Q: What does DD-r2SCAN give for a C interstitial defect in baddeleyite-type HfO$_{2}$ (total spin moment of 0 μB in the +4 charge state and 1 μB in the +3 charge state, with a metastable structure in the +4 charge state) (remark: one charge is never the lowest (negative U))?
A: The mass-weighted structural difference ΔQ = (Σ m$_{i}$ ΔR_i²)^½ between charge states +4 and +3 is 3.18 amu^½ Å and the largest atom displacement on changing charge state, +4/+3 is 0.39 Å.